Calculated properties

| formula | space group | case | theory | remark | result |
|---|---|---|---|---|---|
| CdMg₂Se₂Te | Cmc2₁ | (100) facet, 19.6-Å-thick slab | HSE06 | - | mean distance to the nearest neighbour 2.598 Å; distance between the film's outermost nuclei 17.95 Å; shortest distance between two atoms 2.481 Å |
| BeS₂Zn | Cm | - | r²SCAN | - | volume 17.0 Å³/atom |
| Cu₂SeTe₂Ti | Cmc2₁ | - | HSE06 | - | calculated band gap 0.00 eV |
| Ag₂Br₄Pb | C2/m | (010) facet, 11.2-Å-thick slab | r²SCAN | - | ionization energy 6.10 eV |
| F₆NiRh | R3̄ | - | HSE06 | - | calculated gap between filled and empty levels 1.950 eV; largest spin moment on one atom 1.798 μB |
| PtPdNi3 | C2/m | Co substituting for Pd, 1 in 6 | PBEsol | - | substitution energy 0.06 eV |
| CdK₂O₄Pb | P2/m | neutral V_K (site 1 of 2), supercell of 32 atoms | r²SCAN | - | net spin moment of the cell 1 μB; largest spin moment on one atom 0.163 μB |
| CrMgS₄Sc | Imma | Zr_Sc, 1 out of 4 | r2SCAN+rVV10 | doubtful: the moment doesn't fit the electron count, so bands are partly filled on this k-mesh | net spin moment of the cell 12.74 μB; largest spin moment on one atom 3.037 μB |